Calculated properties

Crystal, System, Method, Remark, min. E_f over sites (charge state +2) [eV]
oxygen vacancy (V_O) in low-density amorphous InGaZnO₄ (ρ = 4.75 g/cm³), "168-atom sample no. 4, Fermi level at the conduction band minimum, against ½O2", DFT-r2SCAN, a learned potential made the glass; not checked against measurements, 2.51